First-principles data

Within DFT-r2SCAN, Zn at the Σ3 (112)[1-10] symmetric tilt grain boundary (coherent twin) in bcc W (substituting for W, 1.36 solute atoms per nm²) is found to have a shortest Zn-W distance of 2.70 Å, a Bader charge of the Zn solute of -0.07 e and an expansion normal to the boundary, relative to the clean one of -0.02 Å.